Computed values

Within r²SCAN+rVV10, NaTi4Te8 [R-3m] is found to have a volume of 30 Å³/atom.
Within LDA, CaHfB2O6 [R-3] is found to have a volume of 11 Å³/atom.
Ti4N3 [R-3m] (no spin) was studied in r2SCAN, where its volume equals 11 Å³/atom.
Ca4Sn4O11 [P1] was studied in r2SCAN, where its volume equals 13 Å³/atom.
Hf3C2 [Fddd] was studied in r²SCAN+rVV10, where its volume equals 15 Å³/atom.
Within r²SCAN+rVV10, AuCu6Ge [P-6m2] is found to have a volume of 13 Å³/atom.
Within r2SCAN, CdBeSi2P4 [I-4] is found to have a volume of 19 Å³/atom.
Pd8Ge2P [C2/m] was studied in r2SCAN, where its volume equals 15 Å³/atom.
Within r²SCAN+rVV10, MnYSi [P4/nmm] is found to have a volume of 19 Å³/atom.
Ru5Nb2Si3 [Cmc21] was studied in r2SCAN, where its volume equals 14 Å³/atom.
GaAsSe [Pnma] was studied in vdW-DF3-opt2, where its volume equals 24 Å³/atom.
Within r2SCAN, MnZn7Cd24O32 [Cm] is found to have a volume of 15 Å³/atom.